DFT results

| formula | system | method | remark | energy of the molecule beside the bond before it reacts (relative to the free gas and the empty glass) [eV] |
|---|---|---|---|---|
| a-SiBCN (8 at.% H, Si28B24N54C8H10 supercell) | reaction B-C + HF → B-F + H-C of one molecule with one B-C bond, for a single B–C bond of 1.61 Å chosen as representative, the attacked B having 2 N and 1 C nearest neighbours and the leaving C having 1 B and 3 Si, at 102°, 110° and 132° to the bond | PBE0-D3(BJ) on r²SCAN+rVV10 geometries | not checked against measurements; the glass is a bond-switching model; this glass's gap and easiest reactions may be those of defects | -0.65 |
| amorphous SiCN:H with a hydrogen content of 39 at.% (simulation cell Si36N22C28H54) | reaction Si-C + HCl → Si-Cl + H-C of one molecule with one Si-C bond, one site picked for a low-lying TS, d(Si–C) = 1.92 Å, attacked Si bound to 2 N + 2 C, leaving C to 1 H + 3 Si, ∠Si–C–X = 93°, 102°, 146° | rev-vdW-DF2 on r²SCAN+rVV10 geometries | not checked against measurements; the glass is a bond-switching model | -0.34 |